Calculated properties

When La3YO6 (11-20) in P3m1, #156 (3.8 Å film) is calculated with r²SCAN+rVV10, the ionization energy is 4.36 eV.
When a cadmium-on-indium substitution (Cd_In) in InCl (indium(I) chloride) in Cmcm, #63 (12.5% Cd) is calculated with rVV10 (remark: doubtful: the moment doesn't fit the electron count, so bands are partly filled on this k-mesh), the net spin moment of the cell is 0.833 μB and the largest spin moment on one atom is 0.177 μB.